Q: What does r²SCAN+rVV10 give for an F atom (in F5Mo; bonded to Mo; F-Mo 1.81 Å; one of 3 alike) of reacted MoF6 (split into F5Mo (on Hf and O) and F (on Hf)) on (001) facet of monoclinic-phase HfO2, fluorinated to 7.6 bridging F per nm² (adsorbate coverage of 0.95 per nm²) (remark: one of several forms of this termination; the surface is metastable, as it has a lower form; other products may be lower)?
A: The height relative to the topmost heavy atom of the surface before adsorption is 2.1 Å.